DFT results

[r²SCAN-L] orthorhombic Ba₂SiO₄ in Pnma, indium-for-silicon substitution, 1/4 substitution (remark: doubtful: it includes the strain energy of another functional's geometry): ΔE_sub = 7.8 eV
[HSE06 hybrid DFT] Au₃Mg₅ in P6₃/mcm, lithium-for-magnesium substitution (8-fold site), 1/20 substitution (remark: doubtful: it includes the strain energy of another functional's geometry): ΔE_sub = -0.1 eV
[DFT (PBEsol)] In₂AgNaTe₄ in I4̄, cadmium-for-silver substitution, 1/4 substitution: ΔE_sub = 0.1 eV
[rVV10] W₃TaS₃Se₅ in P1, vanadium-for-tungsten substitution (next to 1 S and 5 Se), 1/6 substitution: ΔE_sub = -0.3 eV
[r²SCAN+D3(BJ)] Ga4Al3N5P2 in Cm, Si substituting for Ga (site 3 of 4), 1 in 8: ΔE_sub = 0.2 eV
[SevenNet-0 (machine-learned potential)] VNiGa in P-6m2, Al substituting for Ga, 1 in 12: ΔE_sub = -0.3 eV
[DFT (PBEsol)] Cd4SSe3 in P3m1, Ga substituting for Cd (site 3 of 8), 1 in 24: ΔE_sub = 0.7 eV
[r2SCAN meta-GGA] LN-type TiZnO₃, vanadium-for-titanium substitution, 1/8 substitution (remark: doubtful: the run may have ended in a false, metastable or unconverged electronic or spin state): ΔE_sub = 2.6 eV
[HSE06 hybrid DFT] In₂Y₆CO in Fm3̄m, nitrogen-for-oxygen substitution, 1/4 substitution: ΔE_sub = 2.2 eV
[DFT (PBEsol)] HgGeSe in P3m1, cadmium-for-mercury substitution, 1/9 substitution: ΔE_sub = 0.1 eV
[HSE06 hybrid DFT] BaCu2O2 in I41/amd, Y substituting for Ba, 1 in 6: ΔE_sub = 0.1 eV
[r²SCAN+rVV10+SOC] SnHgCu₂S₃Se in Cm, iodine-for-selenium substitution, 1/4 substitution (remark: doubtful: it includes the strain energy of another functional's geometry): ΔE_sub = 0.8 eV
[r2SCAN meta-GGA] Ti4P3 in I-43d, S substituting for P, 1 in 12: ΔE_sub = 0.0 eV
[LAK] HgMgTe₂ in P3m1, silver-for-magnesium substitution, 1/9 substitution (remark: doubtful: it includes the strain energy of another functional's geometry): ΔE_sub = 2.2 eV
[N12] Zn₃Cd₂O₅ in Imm2, copper-for-zinc substitution (site 1 of 2), 1/9 substitution (remark: doubtful: it includes the strain energy of another functional's geometry): ΔE_sub = 2.7 eV
[DFT (PBEsol)] Sc₃Te₂S₂ in P1̄, selenium-for-sulfur substitution, 1/10 substitution: ΔE_sub = 0.5 eV
[r2SCAN meta-GGA] NbTa₇N₄ in P3m1, oxygen-for-nitrogen substitution (site 4 of 4), 1/16 substitution: ΔE_sub = -0.2 eV
[r²SCAN-L] LaO2 in Immm, Zr substituting for La, 1 in 10 (remark: doubtful: it includes the strain energy of another functional's geometry): ΔE_sub = 0.9 eV
[HSE06 hybrid DFT] HgZnO2 in I-42d, Ag substituting for Hg, 1 in 8 (remark: doubtful: it includes the strain energy of another functional's geometry): ΔE_sub = 1.2 eV
[r²SCAN+SOC] Re₃TaS₄Te₄ in R3m, antimony-for-sulfur substitution (next to 3 Re), 1/16 substitution: ΔE_sub = 1.8 eV
[N12] orthorhombic CuGeO₃, nickel-for-copper substitution, 1/6 substitution (remark: not the ground state; doubtful: it includes the strain energy of another functional's geometry): ΔE_sub = 0.1 eV
[MACE-MPA-0 (machine-learned potential)] Ag₅Sc in P4/mmm, gold-for-silver substitution (next to 10 Ag), 1/20 substitution: ΔE_sub = -0.2 eV
[DFT (PBEsol)] thortveitite (Sc₂Si₂O₇), vanadium-for-silicon substitution, 1/8 substitution: ΔE_sub = 2.1 eV
[SCAN+rVV10] Pt₃Rb₂S₄ in Fmmm, oxygen-for-sulfur substitution, 1/16 substitution (remark: doubtful: it includes the strain energy of another functional's geometry): ΔE_sub = 0.2 eV
[DFT (PBEsol)] Cu₂RbBr₃ in Cmcm, sulfur-for-bromine substitution (4-fold site), 1/12 substitution: ΔE_sub = 0.4 eV
[optB86b-vdW] Si₂N₂O in Cmc2₁, gold-for-silicon substitution, 1/16 substitution (remark: doubtful: it includes the strain energy of another functional's geometry): ΔE_sub = 10.0 eV
[r2SCAN meta-GGA] ScZn2 in P63/mmc, Mg substituting for Zn (6-fold site), 1 in 24: ΔE_sub = 0.7 eV
[rVV10] MoO₃-II in P2₁/m, silver-for-molybdenum substitution, 1/8 substitution: ΔE_sub = 12.4 eV
[r2SCAN meta-GGA] MnLa₂MgO₆ in R3̄, lithium-for-magnesium substitution, 1/4 substitution: ΔE_sub = 3.4 eV
[r2SCAN meta-GGA] PdAl in P213, Na substituting for Pd, 1 in 16 (remark: doubtful): ΔE_sub = 2.9 eV
[HSE06 hybrid DFT] Zn₂Pd₈P in P4/mmm, mercury-for-zinc substitution, 1/8 substitution (remark: doubtful: it includes the strain energy of another functional's geometry): ΔE_sub = 0.7 eV
[MACE-MPA-0 (machine-learned potential)] Mn23C6 in Fm-3m, Co substituting for Mn (3-fold site), 1 in 23: ΔE_sub = 0.5 eV